First-principles data

Calculations on ThUN$_{2}$ in R$\bar{3}$m with r2SCAN yield a ρ$_{calc}$ of 12.98 g cm⁻³, an energy above the lowest-energy combination of other phases of 12 meV atom⁻¹, a cohesive energy of 6.86 eV atom⁻¹ and a D(E$_{F}$) of 0.47 per eV per atom.
With r2SCAN, we obtain for Tm4MgS7 in Cm a ρ$_{calc}$ of 6.03 g cm⁻³ and an energy above the lowest-energy combination of other phases of 31 meV atom⁻¹.
With r2SCAN, we obtain for LaScF$_{6}$ in Fm$\bar{3}$m a ρ$_{calc}$ of 2.99 g cm⁻³, an energy above the lowest-energy combination of other phases of 98 meV atom⁻¹ and a cohesive energy of 5.94 eV atom⁻¹.
With PBE, we obtain for ZrO$_{2}$ in Pca2$_{1}$ a ρ$_{calc}$ of 5.88 g cm⁻³, an energy above the lowest-energy combination of other phases of 24 meV atom⁻¹ and a cohesive energy of 7.54 eV atom⁻¹. As measured, ZrO2 (monoclinic, P21/c) has a cohesive energy of 7.63 eV per atom (atomization enthalpy at 298 K, thermochemical cycle). As measured, ZrO2 (phase not stated) has a density of 5.9 g/cm³.
With r2SCAN, we obtain for EuWON$_{2}$ in P4/mmm a ρ$_{calc}$ of 10.16 g cm⁻³, a cohesive energy of 6.08 eV atom⁻¹ and a D(E$_{F}$) of 0.62 per eV per atom.
With r²SCAN+rVV10, we obtain for Cu(NO$_{3}$)$_{2}$ in Cmce a ρ$_{calc}$ of 2.20 g cm⁻³, an energy above the lowest-energy combination of other phases of 56 meV atom⁻¹ and a cohesive energy of 3.78 eV atom⁻¹.
With r2SCAN, we obtain for Zr5Sb3 in P63/mcm a ρ$_{calc}$ of 7.55 g cm⁻³, an energy above the lowest-energy combination of other phases of 21 meV atom⁻¹, a cohesive energy of 5.28 eV atom⁻¹ and a D(E$_{F}$) of 0.69 per eV per atom.
With r²SCAN+U, we obtain for SrCoO$_{2}$F in Pmmm a ρ$_{calc}$ of 5.52 g cm⁻³ and a D(E$_{F}$) of 0.20 per eV per atom.